{"formula": "N2H4 on the (101) face of low-cristobalite SiO2 bearing 4.9 single silanol groups per nm²", "case": "non-dissociative adsorption, θ = 0.61 nm⁻²", "xc": "r2SCAN+rVV10", "smallest H-acceptor separation among surface-donated O-H···N hydrogen bonds [Å]": 1.72, "largest N-H bond length change, adsorbed minus free molecule [Å]": 0.005, "largest change in N-N bond length on adsorption [Å]": 0.001}
{"formula": "otherwise saturated Cl/Si(001)-(2×1) surface", "case": "reaction SiHCl3(g) → SiCl3* + H* (dissociative adsorption) at the two atoms of one dimer (bare Si and bare Si), in-plane supercell area of 2.36 nm²", "xc": "transition-state theory on r2SCAN+rVV10", "remark": "this method missed its lab check on barriers", "decadic logarithm of the rate of passage over the barrier (s⁻¹ per empty site) starting from gas at 1 Torr and 400 °C": 0.0, "decadic logarithm of the rate of passage over the barrier (s⁻¹ per empty site) starting from gas at 1 Torr and 600 °C": 0.3, "decadic logarithm of the rate of passage over the barrier (s⁻¹ per empty site) starting from gas at 1 Torr and 800 °C": 0.6, "decadic logarithm of the rate of passage over the barrier (s⁻¹ per empty site) starting from gas at 1 Torr and 1000 °C": 0.8, "log10 of the first-order rate constant in s⁻¹ for barrier crossing from the adsorbed state at 400 °C": 7.2, "log10 of the first-order rate constant in s⁻¹ for barrier crossing from the adsorbed state at 600 °C": 8.3}